Computed values

Task: estimate the r2SCAN+rVV10 result for glassy Se-Sb-S (26 at.% Sb and 22 at.% S, balance Se) (remark: a learned potential made the glass; this method failed its lab check; its conductivities tend to be low).
Answer: κAF(300 K) 0.145 W/mK and thermal diffusivity at 300 K 0.109 mm²/s